Calculated properties

compound  space group  method  remark  result
(311) TiNb₂V₂O₆ surface  Cmcm  r2SCAN+U  may be polar  surface energy 1.77 J/m2
Y₄Ga₂O₉  P2₁/c  r²SCAN  -  share of the positive part of the expansion at 300 K that modes with a negative Grüneisen parameter cancel, by r2SCAN 1 %; mean linear thermal expansion at 300 K in the full quasi-harmonic approximation by r2SCAN 6.4 10⁻⁶/K
GeNbOI₂Cl₂F  P1  r2SCAN+D4  -  density 4.02 g/cm³; energy above competing phases 139 meV/atom
MnFeGe₂  P2₁  r²SCAN  -  shear modulus 51 GPa; Young's modulus 130 GPa
In3AlGeSiAs4  Cm  HSE06  -  calculated least direct gap 1.06 eV
BaY₆Si₃B₆O₂₄F₂  P3m1  r2SCAN, without spin-orbit coupling, over all directions  -  electron effective mass 1.11 m_e
Fe₂CoCuBe₄  P4/mmm  r²SCAN  -  bulk modulus 157 GPa
Cs₂Li₃VO₄  Ibam  r2SCAN+U  -  volume 15.2 Å³/atom